When 4H-aluminium nitride is calculated with r2SCAN+rVV10, the D$_{calc}$ is 3.28 g/cm3, the ΔE vs. competing phases is 13 meV/atom and the cohesive energy (E$_{coh}$) is 5.93 eV atom⁻¹. In the lab, AlN (wurtzite, P63mc) shows a density of 3.25 g/cm³ (300 K) and a cohesive energy of 5.83 eV per atom.